crystal  symmetry  measured  functional  bulk modulus B0 [GPa]
Cu₃Nb  Pm3̄m  -  DFT-PBEsol  165
Mg2Ta2O7  Fd-3m  -  MACE-MPA-0 (machine-learned potential)  152
AlAuSiSe₄  I4̄  -  hybrid DFT (HSE06)  40
Al₂SeS  P2/m  -  PET-MAD-S 1.6 (machine-learned potential)  36
W₅Se₂  I4/mmm  -  rVV10  105
PdHfSc₂  P4/mmm  -  MACE-MPA-0 (machine-learned potential)  89
Na₆Cs₃SbAs₂O₁₂  I222  -  SevenNet-0 (machine-learned potential)  37
Hg₂Cd₂STe₃  P3m1  -  Stillinger-Weber (force field)  47
Fe2PtMn2Ni2  C2/m  -  MACE-MPA-0 (machine-learned potential)  148
Rh4Zn3P  I4/mmm  -  DFT-PBEsol  213
PbB₂SnO₆  R3̄  -  DFT (r2SCAN)  122
Ag₃Zr  Pm3̄m  -  DFT-PBEsol  114
LaAu3Al2  P6/mmm  -  DFT-PBEsol  117
Ag₂CaS₂  I4₁/amd  -  SevenNet-0 (machine-learned potential)  45
Ba2PtCuSb2  P-6m2  -  hybrid DFT (HSE06)  54
Ti₂O₃  Ia3̄  Ti2O3 (α-Al2O3 type, R-3c): bulk modulus = 206.1 GPa (300 K, isothermal, Hill average of single-crystal constants, ultrasonic pulse)  MACE-MPA-0 (machine-learned potential)  166